Calculated properties

* CuIn4 [P4/nbm], (001) surface, 11.5 Å film: HSE06 (remark: doubtful: it includes the strain energy of another functional's geometry) surface energy 0.5 J/m²